Computed values

When CoFe5 (P2/m) is calculated with r2SCAN, the V/N is 11.5 Å³ per atom.

When a neutral arsenic antisite on the indium site (As_In) (site 6 of 6) in In6P2As3Sb (P1) (pure-element reservoirs, 24-atom supercell) is calculated with PBEsol, the energy of formation is 1.50 eV.

We ran LDA on Y2SiI2 (R-3m) and found that its V/N is 30.0 Å³ per atom.

We ran AM05 on PdLa2O2 (I4/mmm) and found that its directionally averaged hole effective mass (harmonic mean) is 0.161 m_0.

When a (100) slab of In3Zn2 (P4/mbm) (7.2 Å thick layer) is calculated with r²SCAN+SOC, the density of states within about 0.2 eV of the Fermi energy is 0.332 states/eV per atom.

When substitutional yttrium on the silver site (Y_Ag) in AgBC4N4 (P-43m) (substituted fraction x = 1/4) is calculated with HSE06, the calculated largest energy gap near the Fermi level is 4.258 eV, the calculated HOMO-LUMO gap is 0.804 eV, the M_tot per cell is 2 Bohr magnetons and the largest on-site spin moment is 0.610 Bohr magnetons.

We ran LDA on Zr substituting for La (next to 4 Ag, 6 La and 4 Zn) in La4AgZn3 (P4/mmm) (1 in 16) (remark: doubtful: it includes the strain energy of another functional's geometry) and found that its substitution energy is 0.51 eV.

When CdMn2Br6 (P-31m) is calculated with r²SCAN+rVV10, the lattice constant a is 6.733 Å, the lattice parameter c is 6.259 Å, the ρ is 4.742 g/cc, the average distance from each atom to its closest neighbor is 2.699 Å and the mean interlayer d-spacing is 6.259 Å.

We ran HSE06 on substitutional nickel on the cobalt site (Ni_Co) in AlCoBe4 (F-43m) (substituted fraction x = 1/8) (remark: doubtful) and found that its M_tot per cell is 0.250 Bohr magnetons and its largest on-site spin moment is 0.040 Bohr magnetons.

When a neutral missing potassium atom (v_K) in AgKO2 (Pmmm) (32 atoms per supercell) is calculated with r²SCAN+D3(BJ)-ATM, the M_tot per cell is 0.976 Bohr magnetons and the largest on-site spin moment is 0.052 Bohr magnetons.

We ran PBEsol on a (110) slab of AuMoTi2 (Fm-3m) (8.9 Å thick layer) and found that its specific surface energy is 2.17 J/m^2.

We ran HSE06 on SnGa17Fr12 (Cm) and found that its calculated HOMO-LUMO gap is 0.000 eV.

When ZrNi6Si4 (P-6m2) is calculated with HSE06, the Hill shear modulus is 90.91 GPa, the isotropic Young's modulus in the Voigt–Reuss–Hill (VRH) scheme is 237.4 GPa, the elastic stiffness coefficient c11 is 306.4 GPa, the elastic stiffness coefficient c12 is 156.5 GPa, the elastic stiffness coefficient c13 is 144.8 GPa and the elastic stiffness coefficient c33 is 330.3 GPa.

When substitutional lead on the germanium site (Pb_Ge) in Ta2Hf3Ge3 (P63/mcm) (substituted fraction x = 1/12) is calculated with HSE06, the density of states within about 0.4 eV of the Fermi energy is 0.412 states/eV per atom.

We ran HSE06 on a (010) slab of Y5TeSe5 (C2/m) (8.6 Å thick layer) (remark: doubtful: it includes the strain energy of another functional's geometry) and found that its specific surface energy is 0.39 J/m^2.

When a (110) slab of InNbTi2 (Fm-3m) (4.6 Å thick layer) is calculated with HSE06 (remark: doubtful: it includes the strain energy of another functional's geometry), the specific surface energy is 1.80 J/m^2.

When K2PbMo2O8 (R-3m) is calculated with PBEsol, the enthalpy of formation is -2.03 eV atom⁻¹.

We ran r²SCAN+D4 on a neutral H interstitial in Zn3SSe2 (P3m1) (36-atom cell, from the pure elements) and found that its energy of formation is 2.45 eV.

We ran LDA on substitutional germanium on the tin site (Ge_Sn) in A15 SnV3 (substituted fraction x = 1/8) and found that its density of states within about 0.4 eV of the Fermi energy is 1.362 states/eV per atom.

We ran vdW-DF-cx on a (001) slab of Al2NiLu (Cmcm) (16.9 Å thick layer) and found that its density of states within about 0.2 eV of the Fermi energy is 0.559 states/eV per atom.

When a (10-10)-oriented slab of SnAgY (around 8 angstroms thick, outermost silver swapped out for zinc) is calculated with r2SCAN, the calculated Eg is 0.00 eV.

We ran PBEsol on Al4Pt7Ni (Pm) and found that its enthalpy of formation is -0.83 eV atom⁻¹.

We ran r²SCAN+rVV10 on Zn2Ag5Ba (Immm) and found that its density of states within about 0.2 eV of the Fermi energy is 0.403 states/eV per atom.

When the (100) surface of Pb2CdS3 (Immm) (8.0 Å film) is calculated with TPSS, the ionization potential is 4.62 eV.